Computed values

According to PBE+D3, ordered In0.25Ga0.75Se (Cm) (+0.75% uniaxial strain along [100]) has a calculated smallest direct gap of 0.691 eV. At the PW91 level, cubic Laves phase ZrW2 shows a DOS within ~0.2 eV of EF of 0.475 states/eV per atom. At the SCAN level, SnHgSeTe (Pmm2) shows a V/N of 28.5 A^3/atom. At the DFT (LDA) level, Cs2SrV4O12 (P4/mmm) shows a calculated smallest direct gap of 2.539 eV. According to DFT (LDA), In4C2Ge (R3m) (at 2 GPa) has a DOS within ~0.2 eV of EF of 0.323 states/eV per atom. At the DFT-PBE level, O3-LiCoO2 (+1% biaxial strain in the (0001) plane) shows a lowest zone-center optical phonon frequency (negative if imaginary) of 213.1 cm^-1. At the DFT-PBE level, BaCdFeH6 (F-43m) shows a V/N of 11.2 A^3/atom. At the DFT-PBE level, Hf3Zr2N5 (R-3m) (-0.5% biaxial strain in the (0001) plane) shows a relative change in the (0001) interplanar spacing of 0.434 %.